Compound  System  Theory  Remark  Result
m-ZrO₂  indium atom occupying a zirconium lattice site, charge 0, spin 1/2, about C1 symmetry, nucleus: Zr with 7 O at 2.09 to 2.20 Å, 2.09 Å from the atom with the most spin  PBEsol on HSE06 geometries  a lower, rearranged state exists; the isotropic part lacks core polarization  ⁹¹Zr anisotropic hyperfine coupling constant b (A∥ = a + 2b) -0.41 MHz
CdTe  vacancy–hydrogen defect pair (Vac_Cd–Hᵢ), charge +1, atom: Te with 1 H at 1.67 Å and 3 Cd at 2.90 to 2.92 Å, 1.7 Å from the defect  DFT (r2SCAN)  -  ground-state partial charge on tellurium from Bader analysis -0.12 e; Te Bader charge variation ΔQ with respect to the perfect lattice 0.48 e